Computed values

A lead-on-aluminum substitution in HAlSO₅ [C2/c, No. 15] (1-in-4 replacement) was studied in LDA, where its net spin magnetic moment per cell equals 1 μ_B and its largest atomic spin magnetic moment equals 0.273 μ_B.
A chromium-on-cobalt substitution in Pb₂CoWO₆ [C2/m, No. 12] (1-in-4 replacement) was studied in SOGGA (remark: not the ground state), where its net spin magnetic moment per cell equals 11 μ_B and its largest atomic spin magnetic moment equals 2.623 μ_B.
A vanadium-on-scandium substitution in thortveitite (Sc₂Si₂O₇) [C2/m, No. 12] (1-in-8 replacement) was studied in r²SCAN+rVV10, where its net spin magnetic moment per cell equals 2 μ_B and its largest atomic spin magnetic moment equals 1.679 μ_B.
A lead-on-sodium substitution in juangodoyite Na₂CuC₂O₆ [P2₁/c, No. 14] (1-in-8 replacement) was studied in r²SCAN+rVV10, where its net spin magnetic moment per cell equals 3 μ_B and its largest atomic spin magnetic moment equals 0.619 μ_B.
Within HSE06, a neutral Li vacancy (site 3 of 5) in Li8TeSe3O16 [P2] (28-atom cell) is found to have a net spin magnetic moment per cell of 1 μ_B.
A silicon-on-arsenic substitution in FrRb₂Ag₃As₂ [R-3m, No. 166] (1-in-8 replacement) was studied in rVV10, where its net spin magnetic moment per cell equals 1 μ_B and its largest atomic spin magnetic moment equals 0.227 μ_B.
Within PBEsol, a germanium-on-antimony substitution in KMgSbCl₆ [P312, No. 149] (16.7% Ge substitution) is found to have a net spin magnetic moment per cell of 1 μ_B and a largest atomic spin magnetic moment of 0.273 μ_B.
An iron-on-indium substitution in delafossite CuInO₂ [R-3m, No. 166] (1-in-7 replacement) was studied in r2SCAN, where its net spin magnetic moment per cell equals 4.999 μ_B and its largest atomic spin magnetic moment equals 4.101 μ_B.
In substituting for Zn (site 3 of 3) in Zn3S2Se [Cmc21] (8.33% In) was studied in r2SCAN (remark: doubtful), where its net spin magnetic moment per cell equals 0.331 μ_B and its largest atomic spin magnetic moment equals 0.089 μ_B.
Within r2SCAN, Zr substituting for Nb (6-fold site) in Ba2Nb2O7 [Cmc21] (1 in 8) is found to have a net spin magnetic moment per cell of 1 μ_B and a largest atomic spin magnetic moment of 0.510 μ_B.
A neutral Ga vacancy (site 2 of 3) in Ga3Al3N5P [Pm] (24-atom cell) was studied in vdW-DF-cx, where its net spin magnetic moment per cell equals 0.945 μ_B and its largest atomic spin magnetic moment equals 0.428 μ_B.
Within r2SCAN, a neutral thorium vacancy in BaThP₂O₈ [C2/c, No. 15] (supercell of 48 atoms) is found to have a net spin magnetic moment per cell of 4 μ_B and a largest atomic spin magnetic moment of 0.511 μ_B.